Simulation summary

According to r2SCAN, an O vacancy (charge +1; the missing O was bonded to 2 In and 1 Ga; nearest metals Ga at 1.7 Å, In at 2.0 Å, In at 2.3 Å, Ga at 3.3 Å and Zn at 3.8 Å) in low-density amorphous InGaZnO$_4$ (4.75 g/cm³) (remark: not checked against measurements; a learned potential made the glass; this form is never the stable one in HSE06) has a standard deviation of the full EPR spectrum due to In, Ga and H hyperfine splittings of 124.5 mT, an rms width of the whole ESR spectrum from In, Ga and H hyperfine coupling with the dominant nucleus omitted of 39.5 mT and a participation ratio (PR) of the spin density as a fraction of a roughly 170-atom cell of 0.066.